When MgCdZnO3 (space group P3m1) is calculated with MACE-MPA-0+D3(BJ) (machine-learned potential), the E_form is -1.82 eV atom⁻¹.